DFT results

With r2SCAN, we obtain for gold on the silicon site in beta-carborundum (net spin moment: 1 μB for charge +2, 2 μB for charge +1) (remark: one charge would lose its carrier to a band; such energies were too low in their lab check) a vertical emission energy if radiative (electron capture at charge +2) of 1.62 eV and a vertical photoionization energy (hole release from charge +2) of 0.10 eV.

Calculations on aluminum on the germanium site in argutite (germanium(IV) oxide) (net spin moment: 1 μB for charge 0, 0 μB for charge -1) with HISS (remark: such values missed their lab check) yield a vertical emission energy if radiative (electron capture at charge 0) of 2.58 eV and a vertical photoionization energy (hole release from charge 0) of 2.46 eV.

With r2SCAN, we obtain for a defect pair of magnesium on the silicon site and the oxygen vacancy in alpha-quartz silicon(IV) oxide (P3_221) (spin-polarized, total moment 1 μB at charge state -1 and 0 μB at charge state -2, not the lowest-energy structure but a metastable one at charge state -2) (remark: such energies were too low in their lab check) a vertical emission energy if radiative (electron capture at charge -1) of 0.30 eV, a vertical photoionization energy (electron release from charge -2) of 3.68 eV, a vertical emission energy if radiative (hole capture at charge -2) of 2.92 eV and a vertical photoionization energy (hole release from charge -1) of 6.31 eV.

Calculations on a defect pair of titanium on the gallium site and the oxygen vacancy in beta-gallium sesquioxide (C2/m) (Ga site with 6 O neighbours at a mean 2.00 Å and O site with 4 Ga neighbours at a mean 2.01 Å, magnetic moment 0 μ_B at q = +3 and 1 μ_B at q = +2) with DD-r2SCAN (remark: one charge is never the lowest (negative U); the pair isn't bound at some charges; the host also self-traps holes; such values missed their lab check) yield a vertical emission energy if radiative (hole capture at charge +2) of 2.20 eV and a vertical photoionization energy (hole release from charge +3) of 4.52 eV.

Calculations on sulfur on the oxygen site in ordered Hf0.5Zr0.5O2 (Pc) (O site, 2 Hf + 1 Zr neighbours at a mean 2.11 Å, net moment 1 μB at charge +1 and 0 μB at charge 0) with HSE06 (remark: one charge is never the lowest (negative U); the host also self-traps holes; such energies were too low in their lab check) yield a vertical emission energy if radiative (hole capture at charge 0) of 0.61 eV and a vertical photoionization energy (hole release from charge +1) of 2.53 eV.

Calculations on copper on the titanium site in rutile (titanium(IV) oxide) (net spin moment: 3 μB for charge 0, 2 μB for charge -1) with HSE06 (remark: the same atoms are lower as another defect; depends on the cell's size; such energies were too low in their lab check) yield a vertical emission energy if radiative (electron capture at charge 0) of 1.86 eV.

With HSE06, we obtain for Ti on Hf's site next to interstitial H in monoclinic HfO2 (P21/c) (net spin 0 μB at charge -1 and 1 μB at charge -2, in a metastable form at charge -2) (remark: one charge is never the lowest (negative U); the pair isn't bound at some charges; the host also self-traps holes; such energies were too low in their lab check) a vertical emission energy if radiative (hole capture at charge -2) of 3.19 eV and a vertical photoionization energy (hole release from charge -1) of 5.59 eV.

Calculations on Si on Ge's site next to a vacancy of Ge in diamond-cubic Ge (Fd-3m) (net spin 2 μB at charge -2 and 1 μB at charge -3) with HISS (remark: the spin is unsure; the pair isn't bound at some charges; such values missed their lab check) yield a vertical emission energy if radiative (electron capture at charge -2) of 0.15 eV, a vertical photoionization energy (electron release from charge -3) of 0.38 eV, a vertical emission energy if radiative (hole capture at charge -3) of 0.68 eV and a vertical photoionization energy (hole release from charge -2) of 0.92 eV.

With DD-r2SCAN, we obtain for a defect pair of hafnium on the silicon site and the oxygen interstitial in β-trisilicon tetranitride (spin-polarized, total moment 1 μB at charge state -1 and 0 μB at charge state -2, not the lowest-energy structure but a metastable one at charge state -2) (remark: one charge is never the lowest (negative U); such values missed their lab check) a vertical emission energy if radiative (electron capture at charge -1) of 2.43 eV, a vertical photoionization energy (electron release from charge -2) of 5.33 eV, a vertical emission energy if radiative (hole capture at charge -2) of 1.62 eV and a vertical photoionization energy (hole release from charge -1) of 4.52 eV.

With HSE06, we obtain for bismuth on the yttrium site in cubic yttrium sesquioxide (Ia-3) (Y site, CN = 6 (O), d_avg = 2.28 Å, M = 1 μB (q = +1), 0 μB (q = 0)) (remark: one charge is never the lowest (negative U); such energies were too low in their lab check) a vertical emission energy if radiative (electron capture at charge +1) of 2.92 eV and a vertical photoionization energy (electron release from charge 0) of 4.99 eV.

Calculations on a defect pair of gallium on the aluminum site and the oxygen vacancy in α-aluminum(III) oxide (net spin moment: 0 μB for charge 0, 1 μB for charge -1) with DD-r2SCAN (remark: such values missed their lab check) yield a vertical emission energy if radiative (electron capture at charge 0) of 0.25 eV, a vertical photoionization energy (electron release from charge -1) of 3.63 eV, a vertical emission energy if radiative (hole capture at charge -1) of 6.52 eV and a vertical photoionization energy (hole release from charge 0) of 9.90 eV.

With HSE06, we obtain for a substitutional sodium atom in diamond (carbon) (net spin moment: 3 μB for charge 0, 2 μB for charge -1) (remark: the spin is unsure; such energies were too low in their lab check) a vertical emission energy if radiative (electron capture at charge 0) of 1.88 eV, a vertical photoionization energy (electron release from charge -1) of 2.09 eV, a vertical emission energy if radiative (hole capture at charge -1) of 3.20 eV and a vertical photoionization energy (hole release from charge 0) of 3.42 eV.

Calculations on Zn on Zr's site in monoclinic ZrO2 (P21/c) (net spin 2 μB at charge +2 and 1 μB at charge +1) with r2SCAN (remark: the same atoms are lower as another defect; one charge is never the lowest (negative U); such energies were too low in their lab check) yield a vertical emission energy if radiative (electron capture at charge +2) of 3.12 eV.

Calculations on the tungsten interstitial in cubic gallium monoarsenide (net spin moment: 3 μB for charge +3, 2 μB for charge +2) with HSE06 (remark: such energies were too low in their lab check) yield a vertical emission energy if radiative (electron capture at charge +3) of 1.17 eV and a vertical photoionization energy (hole release from charge +3) of 0.18 eV.

Calculations on a defect pair of a substitutional platinum atom and a substitutional sulfur atom in diamond cubic elemental silicon (Fd-3m) (net spin moment: 0 μB for charge +2, 1 μB for charge +1) with DD-r2SCAN (remark: such values missed their lab check) yield a vertical emission energy if radiative (electron capture at charge +2) of 0.77 eV, a vertical photoionization energy (electron release from charge +1) of 1.00 eV, a vertical emission energy if radiative (hole capture at charge +1) of 0.14 eV and a vertical photoionization energy (hole release from charge +2) of 0.38 eV.

With r2SCAN, we obtain for osmium on the tin site in rutile tin(IV) oxide (spin-polarized, total moment 0 μB at charge state +2 and 1 μB at charge state +1, not the lowest-energy structure but a metastable one at charge state +1) (remark: such energies were too low in their lab check) a vertical emission energy if radiative (electron capture at charge +2) of 0.57 eV and a vertical photoionization energy (hole release from charge +2) of 1.21 eV.

Calculations on C on N's site next to a vacancy of Al in wurtzite AlN (P63mc) (net spin 0 μB at charge +2 and 1 μB at charge +1) with HISS (remark: it has rearranged away from the named sites; the same atoms are lower as another defect; one charge is never the lowest (negative U); an unsure charge correction; such values missed their lab check) yield a vertical emission energy if radiative (electron capture at charge +2) of 2.16 eV, a vertical photoionization energy (electron release from charge +1) of 4.72 eV, a vertical emission energy if radiative (hole capture at charge +1) of 1.90 eV and a vertical photoionization energy (hole release from charge +2) of 4.45 eV.

With HSE06, we obtain for a defect pair of the hydrogen interstitial and the oxygen self-interstitial in bixbyite diindium trioxide (spin-polarized, total moment 1 μB at charge state +2 and 0 μB at charge state +1, not the lowest-energy structure but a metastable one at charge state +2) (remark: the pair isn't bound at some charges; such energies were too low in their lab check) a vertical emission energy if radiative (electron capture at charge +2) of 0.76 eV.

Calculations on Ca on Ga's site next to a vacancy of Ga in wurtzite GaN (P63mc) (net spin 2 μB at charge -2 and 1 μB at charge -3) with HISS (remark: one charge is never the lowest (negative U); the pair isn't bound at some charges; such values missed their lab check) yield a vertical emission energy if radiative (electron capture at charge -2) of 0.84 eV, a vertical photoionization energy (electron release from charge -3) of 2.26 eV, a vertical emission energy if radiative (hole capture at charge -3) of 1.79 eV and a vertical photoionization energy (hole release from charge -2) of 3.21 eV.

Calculations on the phosphorus self-interstitial in zinc-blende gallium monophosphide (spin-polarized, total moment 0 μB at charge state +1 and 1 μB at charge state 0, not the lowest-energy structure but a metastable one at charge state +1) with r2SCAN (remark: such energies were too low in their lab check) yield a vertical emission energy if radiative (electron capture at charge +1) of 1.44 eV and a vertical photoionization energy (hole release from charge +1) of 0.41 eV.